Calculated properties

a-In-Zn-O (cation ratio In:Zn = 1:3), Zn atom (bonded to 5 O; 2.87 Å from the defect) at interstitial H (charge +1; as a hydroxyl; nearest metals Zn at 2.2 Å, Zn at 2.3 Å, In at 2.7 Å, In at 2.8 Å and Zn at 2.9 Å) by HSE06 on r²SCAN geometries (remark: such values missed their lab check; a learned potential made the glass) => quadrupole coupling C_Q of ⁶⁷Zn 18.4 MHz
non-crystalline InGaZnO₄, Zn atom (bonded to 5 O; 3.24 Å from the defect) at interstitial H (charge -1; as a hydroxyl; nearest metals Ga at 2.4 Å, Ga at 2.5 Å, Ga at 2.7 Å, In at 2.8 Å and Ga at 2.9 Å) by r2SCAN (remark: such values missed their lab check; a learned potential made the glass; it may ionize in a larger cell; metals trap two of the electrons, and in HSE06 such forms are almost never as stable as charge +1) => quadrupole coupling C_Q of ⁶⁷Zn 10.6 MHz, field-gradient asymmetry η 0.20
amorphous Ga-Zn oxide (Ga:Zn = 1:5), Zn atom (neighbours O at 1.82, 1.89 and 1.95 Å; nearest metal Ga at 2.66 Å; 2.43 Å from the defect) at an O vacancy (charge +2; the missing O was bonded to 4 Zn; nearest metals Zn at 2.4 Å, Zn at 2.5 Å, Zn at 2.5 Å, Zn at 2.7 Å and Zn at 3.6 Å) by HSE06 on r²SCAN geometries (remark: such values missed their lab check; a learned potential made the glass) => quadrupole coupling C_Q of ⁶⁷Zn 53.7 MHz, field-gradient asymmetry η 0.67
a-In–Ga–Zn–O with cation ratio In:Ga:Zn = 1:1:4, Zn atom (bonded to 4 O; 2.76 Å from the defect) at interstitial H (charge -1; as a hydroxyl; nearest metals In at 2.5 Å, Zn at 2.7 Å, Zn at 2.7 Å, Zn at 2.7 Å and Zn at 2.7 Å) by HSE06 on r²SCAN geometries (remark: such values missed their lab check; a learned potential made the glass; metals trap two of the electrons, and in HSE06 such forms are almost never as stable as charge +1; includes a lasting rearrangement of the glass) => quadrupole coupling C_Q of ⁶⁷Zn 16.9 MHz
a-In–Ga–Zn–O with cation ratio In:Ga:Zn = 5:1:6, Zn atom (bonded to 4 O; 2.38 Å from the defect) at interstitial H (charge +1; as a hydroxyl; nearest metals Zn at 2.4 Å, Zn at 2.4 Å, In at 2.5 Å, Zn at 2.8 Å and In at 2.9 Å) by LAK on r²SCAN geometries (remark: such values missed their lab check; a learned potential made the glass) => quadrupole coupling C_Q of ⁶⁷Zn -15.5 MHz
a-Ga-Zn-O (cation ratio Ga:Zn = 1:1), Zn atom (bonded to 4 O at 1.93 to 1.98 Å), defect-free, quenched sample 2 by HSE06 on r²SCAN geometries (remark: such values missed their lab check; a learned potential made the glass) => quadrupole coupling C_Q of ⁶⁷Zn -7.2 MHz
a-In–Ga–Zn–O with cation ratio In:Ga:Zn = 1:1:2, Zn atom (bonded to 4 O; 2.59 Å from the defect) at interstitial H (charge +1; as a hydroxyl; nearest metals Ga at 2.5 Å, Zn at 2.6 Å, Zn at 2.6 Å, Ga at 2.7 Å and In at 2.7 Å) by r2SCAN (remark: such values missed their lab check; a learned potential made the glass; the sign means little, as η is near 1) => quadrupole coupling C_Q of ⁶⁷Zn -15.0 MHz, field-gradient asymmetry η 0.92
a-In-Zn-O (cation ratio In:Zn = 1:5), Zn atom (bonded to 4 O; 3.19 Å from the defect) at an O vacancy holding one H (charge +1; as H on metal; the missing O was bonded to 1 In and 3 Zn; nearest metals Zn at 1.9 Å, Zn at 2.0 Å, In at 2.4 Å, Zn at 2.8 Å and Zn at 3.1 Å) by HSE06 on r²SCAN geometries (remark: such values missed their lab check; a learned potential made the glass) => quadrupole coupling C_Q of ⁶⁷Zn 16.4 MHz